DFT results

With r2SCAN+SOC, we obtain for triclinic Cu4Mo5O17 (space group P-1) (remark: The undoped crystal's own electrons and holes change the coefficient by 10 μV/K or more up to 10¹⁸ per cm³ at 600 K and up to 10²⁰ at 900 K, and the second set's often at heavier doping and lower temperature too. Those values, of which some even have their sign reversed, hang on the gap, and on giving electrons and holes the same relaxation time. r2SCAN usually makes a gap too narrow. HSE06 gives these bands a gap of 1.65 eV; The holes are so heavy that they may hop rather than move in bands, which the calculation assumes) a undoped Seebeck coefficient (600 K) of -270 μV/K and a undoped Seebeck coefficient (900 K) of -219 μV/K.
With r2SCAN meta-GGA, we obtain for orthorhombic Pd6PtZn5 (space group Immm) a field gradient Vzz (Pt) of -4.51 ×10²¹ V/m² and a field gradient's asymmetry (Pt) of 0.59.
With HSE06+SOC, we obtain for AgCu2SbSe4 (space group I-42m) a undoped Seebeck coefficient (300 K) of -358 μV/K, a undoped Seebeck coefficient (600 K) of -172 μV/K and a undoped Seebeck coefficient (900 K) of -95 μV/K.
Calculations on rhombohedral ordered MnFe2Ge0.5Si0.5 (space group R-3m) with r2SCAN+SOC yield an orbital moments (spins along a, Mn) of 0.013 μB and an orbital moments (spins along [0.50 1 0.10], Mn) of 0.011 μB.
Calculations on monoclinic ordered Hg0.5Cd0.5CO3 (space group C2/c) with r2SCAN meta-GGA yield a field gradient Vzz (C) of 3.25 ×10²¹ V/m².
Calculations on cubic Ti3IrAl2N (space group Fd-3m) with r2SCAN meta-GGA yield a quadrupole coupling size (Ir) of 149 MHz and a highest NQR line (Ir) of 74.3 MHz.
With r2SCAN+SOC, we obtain for ZnFeF5·2H2O (space group Imma) an orbital moments (spins along b, Fe) of 0.011 μB and an orbital moments (spins along c, Fe) of 0.011 μB.
With r2SCAN with HSE06 band edges, we obtain for Gd_Hf in orthorhombic hafnium oxide (HfO2) (space group Pca21) (in the growth that favours it most) a formation energy with Fermi level at valence band top (charge +1) of 1.71 eV, a formation energy with Fermi level at valence band top (charge 0) of 1.97 eV and a formation energy with Fermi level at valence band top (charge -1) of 2.82 eV.
Calculations on V_Se in rhombohedral Sb2SeS2 (space group R-3m) with HSE06 hybrid DFT (remark: further charges may be stable) yield a transition level above valence band (+2/0) of 0.75 eV and a transition level below conduction band (+2/0) of 0.13 eV.
With r2SCAN with HSE06 band edges, we obtain for La_Ba in trigonal BaAg2MgV2O8 (space group P-3) (in equilibrium with the phases into which the crystal would decompose) (remark: further charges may be stable) a formation energy with Fermi level in mid gap of 1.38 eV.
With r2SCAN+U, we obtain for monoclinic HoVO3 (space group P21/c) an elastic constant (C44) of 98.9 GPa, an elastic constant (C55) of 117 GPa, an elastic constant (C66) of 83.0 GPa, an elastic constant (C15) of 13.8 GPa, an elastic constant (C25) of -6.7 GPa and an elastic constant (C35) of 1.8 GPa.
Calculations on cubic LaAu4In (space group F-43m) with r2SCAN meta-GGA yield a field gradient Vzz (Au) of -21.6 ×10²¹ V/m², a field gradient's asymmetry (Au) of 0.00, a quadrupole coupling size (Au) of 286 MHz and a highest NQR line (Au) of 143 MHz.